Simulation summary

vanadium iron germanide VFe₂Ge in I4/mmm by OFR2 (remark: doubtful: it includes the strain energy of another functional's geometry) => ΔEf -0.25 eV per atom
NiGeOS in P4/nmm by DFT (r2SCAN) (remark: doubtful: it includes the strain energy of another functional's geometry) => ΔEf -0.57 eV per atom
intermetallic ZrTaAg₈ in Cmmm by r²SCAN-L (remark: doubtful: it includes the strain energy of another functional's geometry) => ΔEf 0.12 eV per atom
HfSnPt3Se10 in P3m1 by hybrid DFT (HSE06) (remark: doubtful: it includes the strain energy of another functional's geometry) => ΔEf -0.67 eV per atom
calcium ruthenium silver oxide Ca₂RuAg₃O₆ in C2/m by DFT (PBEsol) => ΔEf -1.40 eV per atom
intermetallic Y₄Co₄InGa in C2, spins ferromagnetic by DFT (LDA) (remark: doubtful) => ΔEf -0.42 eV per atom
AlIn₄P₃Sb₂ in I-4m2 by DFT (r2SCAN) => ΔEf -0.29 eV per atom
niobium phosphide Nb₃P₂ in P4/mbm by OFR2 => ΔEf -0.78 eV per atom